Calculated properties

yttrium oxide [R-3c, no. 167] was studied in DFT (PBE), where its formation energy equals -3.53 eV atom⁻¹. Experimentally, Y2O3 (Ia-3) has a formation enthalpy of -3.9523 eV/atom.
ordered In₀.₂Ga₀.₄Al₀.₄As₀.₄P₀.₆ [Cm, no. 8] was studied in DFT (PBE), where its crystal density equals 3.991 g/cm³, its average distance from each atom to its closest neighbor equals 2.419 Å, its lattice constant a equals 13.31 Å, its lattice parameter b equals 4.018 Å, its unit cell dimension c equals 9.827 Å and its conventional-cell β equals 119.3 degrees.